First-principles data

Li4NbTi3 (Im-3m, No. 229) | SevenNet-0 (machine-learned potential) (remark: doubtful: the cell and its end members may not have kept one structure) | formation energy referenced to the Pm-3m phases of NbLi and TiLi: 5.579 meV/atom